Computed values

Ta3Ru3Pt2 (space group Pmmm, orthorhombic) by r²SCAN -> shear modulus 125 GPa, Young's modulus 325 GPa, Poisson ratio 0.30, density 16.7 g/cm³, hydrostatic bulk modulus 277 GPa, universal anisotropy index 0.33
C22H15NOS (space group P-1, triclinic) by r²SCAN+rVV10 -> electron effective mass 9.60 electron masses